DFT results

Si dangling bond with two Si back bonds and one O back bond near the Si(001)/HfO2 interface after Cl addition, 0.5 Å below the upper HfO2/Si(001) interface (interface 1), in the Si; HSE06 hybrid DFT (remark: one site in one model; the site was built around H, so may be tight; a lower structure may be missing; the passivant also bonds to other atoms; not checked against measurements); ΔE_rxn for passivation (ref. molecular Cl2, EF at Si midgap, neg. = exothermic): -2.50 eV; HCl passivation energy E_pass with 1/2 H2 evolved (EF = Ev + Eg/2 of Si, exothermic if negative): -1.52 eV
zinc-blende GaAs [F-43m], interstitial Ni, net spin 1 μB at charge +1 and 0 μB at charge 0, in a metastable form at charge 0; DD-r2SCAN (remark: such values missed their lab check); photon energy of vertical emission on electron capture at charge +1, if radiative: 0.29 eV; E_opt (vertical), electron photoionization to the conduction band from charge 0: 1.02 eV; Eem^vert (h⁺ capture, initial q = 0): 0.32 eV; vertical photoionization energy for hole emission from charge state +1: 1.06 eV
clean (110) surface of tungsten, HfI4 adsorbed on a full inhibitor layer of acetylacetone (enol) (bound by Hacac → C5H7O2* + ½ H2; 2.7 per nm²), less one molecule per cell,, 1.48 nm² surface unit cell; rev-vdW-DF2//r2SCAN+rVV10 (remark: not checked against measurements); ΔE_ads for the molecularly adsorbed state (negative = stable): -3.22 eV
a-SiCN:H (39 at.% H, Si36N22C28H54), reaction Si-CH3 + NH3 → Si-NH2 + CH4 of one molecule with one Si-CH3 bond, averaged over 3 representative bonds; PBE0-D3(BJ) on r2SCAN+rVV10 geometries (remark: barely checked against measurements; the glass is a bond-switching model; probably about 0.2 eV too low, to judge by coupled cluster on molecules); energy of the transition state with respect to the separated reactants (free molecule and glass): 2.17 eV
orthorhombic titanium disilicide [Fddd, orthorhombic], point defect H_{i}, preferred site, H chemical potential from H2(g); PBEsol on rescaled r2SCAN geometries (remark: not checked against measurements); solution energy without ZPE correction: 0.32 eV; solution energy including r2SCAN zero-point energy: 0.40 eV
Mo(EtBz)2/N2O thermal ALD process for Mo on Mo(110), doses: 10 Pa for 2 s then 100 Pa for 10 s, with 5 s purges, PhEt: ethylbenzene; a mean-field microkinetic model on rev-vdW-DF2 (worse than guessing on published processes) (remark: this model missed its lab check; the model has no sink for the precursor's carbon, so any that stays limits growth; saturation is unsure, as dense layers rebuild the surface; no growth of Mo, with solid MoO2 favoured; that may be false, as this functional puts deposition too far uphill; the lack of growth may be false, as a ligand can't leave in the model); net Mo GPC at 200 °C: 0.00 atoms/nm²; net Mo GPC at 300 °C: 0.00 atoms/nm²
freestanding Hf0.5Zr0.5O2 membrane with (101) faces and 5 cation layers, derived from the tetragonal P42/nmc polymorph, 3.6 × 3.6 × 5.2 Å cell setting, Hf/Zr ordered in alternate layers, substitutional NH on 4 O site(s) per 45 Å² of each surface; r2SCAN+rVV10 (remark: not checked against measurements; sensitive to the arrangement of H); effective coordination number CN_eff for cation plane 1, starting from the termination with the higher vacuum level: 6.5; effective coordination number CN_eff for cation plane 2, starting from the termination with the higher vacuum level: 7.1; effective coordination number CN_eff for cation plane 3, starting from the termination with the higher vacuum level: 6.7; effective coordination number CN_eff for cation plane 4, starting from the termination with the higher vacuum level: 6.3; effective coordination number CN_eff for cation plane 5, starting from the termination with the higher vacuum level: 5.8
PH3 adsorbed on Si0.5Ge0.5(100)-(2×1), with one Cl on each dimer atom, coverage 0.82 per nm², intact; HSE06-D3//r2SCAN+rVV10 (remark: not checked against measurements; one random arrangement of the alloy); ΔE_ads (negative means binding): -0.19 eV